Calculated properties

a-InZnO (In:Zn = 1:5), Zn atom (with a share of the trapped electrons; neighbours O at 1.95, 1.95 and 2.07 Å; nearest metal In at 2.68 Å; 1.95 Å from the defect) at an O vacancy (charge 0; the missing O was bonded to 2 In and 2 Zn; nearest metals In at 1.2 Å, Zn at 2.0 Å, In at 2.5 Å, Zn at 2.7 Å and Zn at 3.6 Å); r2SCAN (remark: such values missed their lab check; a learned potential made the glass); quadrupole coupling C_Q of ⁶⁷Zn: 18.9 MHz; field-gradient asymmetry η: 0.75
amorphous In-Zn oxide (In:Zn = 1:3), Zn atom (bonded to 4 O; 2.34 Å from the defect) at an O vacancy holding two H (charge +2; as one H on metal and a hydroxyl; the missing O was bonded to 1 In and 3 Zn; nearest metals In at 1.9 Å, Zn at 2.2 Å, Zn at 2.2 Å, Zn at 2.3 Å and In at 3.3 Å); LAK on r2SCAN geometries (remark: such values missed their lab check; a learned potential made the glass); quadrupole coupling C_Q of ⁶⁷Zn: 29.5 MHz
a-GaZnO (Ga:Zn = 1:5), Zn atom (bonded to 4 O; 3.97 Å from the defect) at an O vacancy holding one H (charge -1; as H on metal; the missing O was bonded to 2 Ga and 1 Zn; nearest metals Ga at 1.4 Å, Ga at 1.6 Å, Zn at 1.7 Å, Zn at 3.2 Å and Zn at 3.3 Å); r2SCAN (remark: such values missed their lab check; a learned potential made the glass; it may ionize in a larger cell; metals trap two of the electrons, and in HSE06 such forms are almost never as stable as charge +1); quadrupole coupling C_Q of ⁶⁷Zn: 20.1 MHz; field-gradient asymmetry η: 0.59
amorphous Ga-Zn oxide (Ga:Zn = 1:2), Zn atom (bonded to 4 O; 3.63 Å from the defect) at interstitial H (charge -1; as H on metal; nearest metals Ga at 1.6 Å, Ga at 2.4 Å, Zn at 3.0 Å, Zn at 3.2 Å and Zn at 3.3 Å); LAK on r2SCAN geometries (remark: such values missed their lab check; a learned potential made the glass; usually not the lowest form at this charge; includes a lasting rearrangement of the glass); quadrupole coupling C_Q of ⁶⁷Zn: 33.6 MHz